rVV10 run on monoclinic InSbSe (space group Pm, monoclinic) finished: E_f = -0.28 eV per atom
DFT (PBEsol) run on Ta8CuAuAl2 (space group P422) finished: volume = 16.8 Å³ per atom
DFT (PBEsol) run on (110) tetragonal Ti2Pt2GaSb surface (space group I-42d, tetragonal), 8.6 Å slab finished: E_vac − E_F = 4.26 eV
r2SCAN+SOC run on Mg4Pt2GaSi (space group P-6m2), (11-20) surface, 10.8 Å film finished: electronic DOS in a window of about ±0.2 eV centered on the Fermi energy = 0.264 states/eV per atom
BEEF-vdW run on trigonal Mg14AlSn (space group P312, trigonal), neutral vacancy on the magnesium sublattice (V_{Mg}) (next to 2 Al and 10 Mg), 48-atom supercell, elemental reference states (remark: doubtful: it includes the strain energy of another functional's geometry) finished: E_form = 0.68 eV
DFT (PBEsol) run on L12 MnPd3 (space group Pm-3m, cubic), neutral vacancy on the manganese sublattice (V_{Mn}), 32-atom simulation cell finished: electronic DOS in a window of about ±0.4 eV centered on the Fermi energy = 1.092 states/eV per atom, spin polarization near E_F = 10.88 %, cell spin magnetic moment = 31.93 Bohr magnetons, highest spin moment of any atom = 3.947 Bohr magnetons
DFT (r2SCAN) run on hexagonal Nb7C3N4 (space group P-6m2, hexagonal), boron dopant on a carbon site (B_{C}) (site 2 of 2), 16.7% B-doped finished: unit-cell parameter a = 2.988 angstrom, unit cell dimension c = 20.35 angstrom, average of the 6 shortest interatomic distances from the doping site = 2.440 angstrom, volume change per atom = 1.022 %
r2SCAN+D4+SOC run on (10-10) hexagonal CdO surface (space group P63/mmc, hexagonal), 10.0 Å slab (remark: doubtful: it includes the strain energy of another functional's geometry) finished: surface energy σ = 1.00 J/m^2 [observed: CdO (Fm-3m): mean surface energy 0.5 J/m² (rough surface enthalpy from heat of dissolution of powder, heat of solution calorimetry)]
hybrid DFT (HSE06) run on monoclinic Ba2ScP2 (space group C2/c, monoclinic), selenium dopant on a phosphorus site (Se_{P}), on 1 of 12 sublattice sites finished: electronic DOS in a window of about ±0.4 eV centered on the Fermi energy = 0.548 states/eV per atom
DFT (PBEsol) run on MoPt5 (space group P-62m), neutral Pt vacancy (next to 2 Mo and 10 Pt), 36-atom cell, Pt-rich finished: E_form = 1.17 eV
HSE06+D3 run on WMoSSe3 (space group P2/m), sheet, 2 layers finished: average nearest-neighbor distance = 2.450 angstrom, vertical distance between the top and bottom atoms = 9.975 angstrom, average interlayer distance d = 6.570 angstrom
r2SCAN+SOC run on (010) orthorhombic Ce2Ru2Al surface (space group Cmce, orthorhombic), 9.9 Å slab (remark: doubtful: it includes the strain energy of another functional's geometry) finished: surface energy σ = 1.32 J/m^2
DFT (r2SCAN) run on ZrPd5Ag2 (space group I4/mmm), (100) surface, 4.0 Å film (remark: doubtful) finished: electronic DOS in a window of about ±0.2 eV centered on the Fermi energy = 0.333 states/eV per atom
DFT (PBEsol) run on (001) orthorhombic YInO3 surface, 10.9 Å slab (remark: doubtful: the cell isn't fully relaxed) finished: E_vac − E_VBM = 5.68 eV
MS-PBEl run on (11-20) trigonal SrMgZn2Si2 surface (space group P-3m1, trigonal), 6.3 Å slab finished: electronic DOS in a window of about ±0.2 eV centered on the Fermi energy = 0.493 states/eV per atom
hybrid DFT (HSE06) run on rhombohedral Zr4Co7Ge3Si3 (space group R3m, rhombohedral), neutral vacancy on the cobalt sublattice (V_{Co}) (6-fold site), 34-atom simulation cell (remark: doubtful: the average over energy may be far from the value at the Fermi level itself, and can even change the other way) finished: electronic DOS in a window of about ±0.4 eV centered on the Fermi energy = 0.235 states/eV per atom
r2SCAN+SOC run on BaYIn2 (space group P4/mmm), (110) surface, 8.3 Å film finished: electronic DOS in a window of about ±0.2 eV centered on the Fermi energy = 0.562 states/eV per atom
DFT (r2SCAN) run on trigonal BaLaAl2Ge2 (space group P-3m1, trigonal) finished: volume = 25.9 Å³ per atom
rMS-RPBEl run on Ba3AuAg3 (space group C2/m), (100) surface, 11.2 Å film finished: computed bandgap energy = 0.00 eV
HISS run on (10-11) rhombohedral Ti2In2N surface (space group R-3m, rhombohedral), 5.4 Å slab (remark: doubtful: it includes the strain energy of another functional's geometry) finished: surface energy σ = 1.67 J/m^2
PET-OMat-S (machine-learned potential) run on tetragonal Pt2AuZn (space group P4/mmm, tetragonal) finished: volume = 15.7 Å³ per atom
DFT (r2SCAN) run on Ta2NbMo2S10 (space group Cm) (remark: doubtful: it includes the strain energy of another functional's geometry) finished: E_f = -1.13 eV per atom
DFT (PBEsol) run on Zn2Cd4S5Se (space group P1) finished: computed bandgap energy = 1.14 eV
SevenNet-0 (machine-learned potential) run on orthorhombic Zn2GaNO2 (space group Cmc21, orthorhombic) finished: bulk elastic modulus = 139 GPa